{"compound": "isolated In atom on Cl–Si(111) with one Cl bonded to every outermost Si atom", "method": "r2SCAN+rVV10", "remark": "may depend on the cell and k-mesh", "d_min(adatom–Cl) at the lowest-energy adsorption site [Å]": 2.85, "adsorption height at the most stable site, measured from the clean surface's topmost atom [Å]": 1.65, "Hirshfeld spin moment (absolute value) of the adsorbed atom at its global-minimum adsorption site [Bohr magnetons]": 0.00}